Within r2SCAN+rVV10, an initially clean TiO₂-ended tetragonal SrTiO₃(001) slab in which 7.4 O nm⁻² have each been replaced by 2 F (1.21 nm^2 surface supercell) (remark: a rebuilt layer, which a real surface needn't reach; from a provisional projection; the slab may be too thin) is found to have an avg. ICOHP(Sr–O) before modification (intact back bonds, lifted surface Sr bound to 5 added F) of -0.64 eV and a mean ICOHP after surface treatment for the intact strontium–oxygen back bonds of a lifted surface Sr attached to 5 added F of -0.17 eV. the originally bare (010) face of alpha-MoO₃ with 5.4 oxygen atoms removed per square nanometer and 2 Cl put in place of each (1.29 nm^2 surface supercell) was studied in r2SCAN+rVV10 (remark: a rebuilt layer, which a real surface needn't reach; from a provisional projection; the slab may be too thin), where its avg. ICOHP(Mo–O) before modification (intact back bonds, lifted surface Mo bound to 3 added Cl) equals -5.96 eV and its mean ICOHP after surface treatment for the intact molybdenum–oxygen back bonds of a lifted surface Mo attached to 3 added Cl equals -6.21 eV. a reorganized form of the bare monoclinic ZrO₂ (001) facet after HCl adsorption to a coverage of 11.2 nm⁻² (1.07 nm^2 surface supercell) was studied in r2SCAN+rVV10 (remark: a rebuilt layer, which a real surface needn't reach; from a provisional projection), where its initial-state average ICOHP of the back bonds to O left unbroken, for surface Zr that gains 1 added Cl neighbors equals -4.71 eV and its mean ICOHP of the intact Zr–O back bonds after modification, for surface Zr bonded to 1 added Cl equals -4.12 eV.